{"compound": "NiAs-type RhTe", "system": "neutral V_Rh center, supercell of 32 atoms", "method": "GGA-PBE", "D(E) averaged from about 0.4 eV below to about 0.4 eV above E_F [states/eV per atom]": 0.632}
{"compound": "NbAl", "space_group": "Cmmm", "system": "Zn substituting for Al (site 2 of 2), 5.56% Zn", "method": "GGA-PBEsol", "D(E) averaged from about 0.4 eV below to about 0.4 eV above E_F [states/eV per atom]": 0.540}
{"compound": "FePtPd2Ni4", "space_group": "P4mm", "system": "neutral V_Ni center (next to 4 Ni, 4 Pd and 4 Pt), supercell of 32 atoms", "method": "GGA-PBEsol", "D(E) averaged from about 0.4 eV below to about 0.4 eV above E_F [states/eV per atom]": 1.185, "DOS spin polarization near E_F [%]": -43.06, "cell spin magnetic moment [μB]": 25.38, "maximum site-projected spin moment [μB]": 2.940}
{"compound": "Ag6InSn", "space_group": "Pmm2", "system": "neutral V_Ag center (site 4 of 4), supercell of 32 atoms", "method": "revPBE", "D(E) averaged from about 0.4 eV below to about 0.4 eV above E_F [states/eV per atom]": 0.305}
{"compound": "Zr4Ge3Sn", "space_group": "P3m1", "system": "Sb_Ge center (next to 3 Sn and 3 Zr), doped with 16.7% antimony, biaxially strained by +2.4% in the ordered crystal's own (0001) plane", "method": "GGA-PBEsol", "D(E) averaged from about 0.4 eV below to about 0.4 eV above E_F [states/eV per atom]": 0.798}
{"compound": "Mg4Ag5Cd", "space_group": "P4/mmm", "system": "In_Mg center (site 1 of 2), 6.25% In doping", "method": "GGA-PBE", "D(E) averaged from about 0.4 eV below to about 0.4 eV above E_F [states/eV per atom]": 0.265}
{"compound": "TaNb3N4", "space_group": "C2", "system": "neutral V_Ta center, supercell of 32 atoms", "method": "GGA-PBEsol", "D(E) averaged from about 0.4 eV below to about 0.4 eV above E_F [states/eV per atom]": 0.223}
{"compound": "Ti2Al5", "space_group": "R-3m", "system": "Si_Al center (site 1 of 3), 20% Si doping", "method": "TPSS", "D(E) averaged from about 0.4 eV below to about 0.4 eV above E_F [states/eV per atom]": 0.667}
{"compound": "ThRh2Si2", "space_group": "I4/mmm", "system": "Ga substituting for Si, 1 in 10", "method": "GGA-PBEsol", "D(E) averaged from about 0.4 eV below to about 0.4 eV above E_F [states/eV per atom]": 0.534}
{"compound": "ZrTa2Nb3N6", "space_group": "Pm", "method": "GGA-PBEsol", "D(E) averaged from about 0.4 eV below to about 0.4 eV above E_F [states/eV per atom]": 0.276}
{"compound": "rock-salt ZrN", "space_group": "Fm-3m", "method": "r²SCAN", "D(E) averaged from about 0.4 eV below to about 0.4 eV above E_F [states/eV per atom]": 0.308}
{"compound": "VZn3", "space_group": "Pm-3m", "method": "GGA-PBE", "D(E) averaged from about 0.4 eV below to about 0.4 eV above E_F [states/eV per atom]": 0.546}
{"compound": "Mg2Cu3Zn", "space_group": "R-3m", "method": "LDA", "remark": "doubtful: the average over energy may be far from the value at the Fermi level itself, and can even change the other way", "D(E) averaged from about 0.4 eV below to about 0.4 eV above E_F [states/eV per atom]": 0.389}
{"compound": "CoSi2", "space_group": "I4/mmm", "system": "Sn_Si center, doped at 1 in 16, biaxially strained by -1.2% in the (001) plane", "method": "GGA-PBEsol", "D(E) averaged from about 0.4 eV below to about 0.4 eV above E_F [states/eV per atom]": 0.367}
{"compound": "Sc2TaNbRu4Si4", "space_group": "Pm", "method": "GGA-PBE", "D(E) averaged from about 0.4 eV below to about 0.4 eV above E_F [states/eV per atom]": 0.571, "mixing energy relative to ScTaRu2Si2 and ScNbRu2Si2 in the Pmn21 structure [meV per atom]": -0.241}
{"compound": "tetragonal WSi2", "space_group": "I4/mmm", "system": "neutral O_i center, supercell of 27 atoms", "method": "r²SCAN", "D(E) averaged from about 0.4 eV below to about 0.4 eV above E_F [states/eV per atom]": 0.160}